compound; symmetry; system; method; remark; result
diamond cubic Si; -; Al–Fe complex (Al(Si)–Fe(i)), charge 0, spin 3/2, about Cs symmetry, nucleus: Si with 4 Si at 2.32 to 2.35 Å, 4.82 Å from the atom with the most spin; r²SCAN on HSE06 geometries; -; spin density integrated over the atom's Voronoi cell 0.033 electrons
monoclinic ZrO2; P21/c, No. 14; H–H complex (H(i)–H(i)), charge +1, spin 1/2, about C1 symmetry, nucleus: Zr with 7 O at 2.07 to 2.27 Å, 3.25 Å from the atom with the most spin; DD-PBE0 on HSE06 geometries; this charge is never the stable one; spin density integrated over the atom's Voronoi cell 0.146 electrons
4H-SiC; P63mc, No. 186; interstitial Si (Si(i)), 4H polytype, charge -1, spin 1/2, about C1 symmetry, nucleus: Si with 4 C at 1.83 to 1.90 Å, 2.76 Å from the atom with the most spin; PBEsol on HSE06 geometries; this charge is never the stable one; spin density integrated over the atom's Voronoi cell 0.015 electrons
hafnon (HfSiO4); -; Hf vacancy defect (VHf), charge +1, spin 1/2, about C1 symmetry, nucleus: Hf with 8 O at 2.05 to 2.38 Å, 2.34 Å from the atom with the most spin; HSE; the state is in doubt; "spin density integrated over the atom's Voronoi cell -0.010 electrons; site-projected net spin of p character (PAW sphere) -0.001 electrons; atomic d spin population ρ_d (PAW sphere) -0.009 electrons"
beta-Si3N4; -; Y substitutional on Si (YSi), charge -2, spin 1/2, about Cs symmetry, nucleus: Si with 4 N at 1.65 to 1.81 Å, 2.9 Å from the atom with the most spin, mean of 2 alike; DD-PBE0 on HSE06 geometries; this charge is never the stable one; spin density integrated over the atom's Voronoi cell 0.161 electrons
zinc-blende Si0.5Ge0.5; -; Si vacancy defect (VSi), an ordered alloy, charge -3, spin 1/2, about C2v symmetry, nucleus: Si with 4 Ge at 2.40 to 2.44 Å, 4.47 Å from the atom with the most spin, mean of 4 alike; DD-PBE0 on HSE06 geometries; -; spin density integrated over the atom's Voronoi cell 0.010 electrons
diamond (C); -; Cu on a lattice site (CuC), charge +1, spin 1, about C3v symmetry, nucleus: C with 3 C at 1.49 to 1.52 Å and 1 Cu at 1.79 Å, 1.79 Å from the atom with the most spin, mean of 3 alike; r²SCAN on HSE06 geometries; -; spin density integrated over the atom's Voronoi cell 0.337 electrons
HfO2; Pca21; F on O's site, charge 0, spin 1/2, on the O site with 3 Hf at a mean 2.10 Å, about C1 symmetry, nucleus: Hf with 6 O at 2.06 to 2.38 Å and 1 F at 2.19 Å, with the most spin; r²SCAN on HSE06 geometries; "this charge is never the stable one; the electron may be partly the host's own"; spin density integrated over the atom's Voronoi cell 0.263 electrons
α-quartz SiO2; P3221, No. 154; C–C complex (CO–CO), charge -1, spin 1/2, about C1 symmetry, nucleus: Si with 3 O at 1.62 to 1.64 Å and 1 C at 1.80 Å, 1.8 Å from the atom with the most spin; r²SCAN on HSE06 geometries; -; spin density integrated over the atom's Voronoi cell 0.026 electrons
sinoite (Si2N2O); -; O on the N site (ON), charge 0, spin 1/2, about C1 symmetry, nucleus: Si with 1 O at 1.62 Å and 2 N at 1.75 Å, with the most spin; r²SCAN on HSE06 geometries; this charge is never the stable one; spin density integrated over the atom's Voronoi cell 0.624 electrons
beta-Ga2O3; C2/m; C on O's site next to C on O's site, charge -1, spin 1/2, on the O site with 3 Ga at a mean 1.87 Å and the O site with 3 Ga at a mean 1.87 Å, about C2h symmetry, nucleus: C with 1 C at 1.47 Å and 3 Ga at 1.99 Å, part of the defect and with the most spin, mean of 2 alike; r²SCAN on HSE06 geometries; -; spin density integrated over the atom's Voronoi cell 0.277 electrons
wurtzite GaN; -; Fe interstitial (Fe(i)), charge +3, spin 5/2, about C3v symmetry, nucleus: Fe with 3 N at 1.94 Å and 6 Ga at 2.43 to 2.54 Å, part of the defect and with the most spin; HSE; -; "spin density integrated over the atom's Voronoi cell 3.830 electrons; net s-electron spin within the atom's projector augmented-wave sphere 0.016 electrons; site-projected net spin of p character (PAW sphere) 0.044 electrons; atomic d spin population ρ_d (PAW sphere) 3.727 electrons"
cubic GaP; -; P vacancy defect (VP), charge +2, spin 1/2, about C3v symmetry, nucleus: Ga with 3 P at 2.31 Å, 4.32 Å from the atom with the most spin; DD-PBE0 on HSE06 geometries; this charge is never the stable one; spin density integrated over the atom's Voronoi cell 0.142 electrons
diamond-cubic Ge; -; interstitial Ge (Ge(i)), at the measured lattice, charge +1, spin 1/2, about Cs symmetry, nucleus: Ge with 4 Ge at 2.41 to 2.44 Å, 7.33 Å from the atom with the most spin; HSE; this charge is never the stable one; "spin density integrated over the atom's Voronoi cell 0.028 electrons; net s-electron spin within the atom's projector augmented-wave sphere 0.003 electrons; site-projected net spin of p character (PAW sphere) 0.014 electrons; atomic d spin population ρ_d (PAW sphere) 0.001 electrons"
zinc-blende GaAs; F-43m, No. 216; vacancy–H complex (Vac(Ga)–H(i)), charge -1, spin 1/2, about Cs symmetry, nucleus: Ga with 4 As at 2.43 to 2.47 Å, 2.43 Å from the atom with the most spin, mean of 2 alike; PBEsol on HSE06 geometries; probably depends on the cell's size; spin density integrated over the atom's Voronoi cell 0.007 electrons